DFT results

the reaction CH2CNHC* → CH2CNC* + H* on Rh(111) was studied in optB88-vdW//rev-vdW-DF2 (remark: the same calculation in rev-vdW-DF2 missed its lab check), where its activation energy (Ea) relative to the adsorbed reactant state equals 1.33 eV.
Within RPBE//rev-vdW-DF2, the reaction CH2C* → CHC* + H* on Ru(0001) is found to have an activation energy (Ea) relative to the adsorbed reactant state of 0.93 eV.
the reaction Mo(CH2CHCH2)Cp(CO)* → Mo(CH2CHCH2)(CO)* + (Cp)* on Mo(110) was studied in rev-vdW-DF2 (remark: this method missed its lab check; DFT didn't follow the whole path), where its activation energy (Ea) relative to the adsorbed reactant state equals 1.03 eV.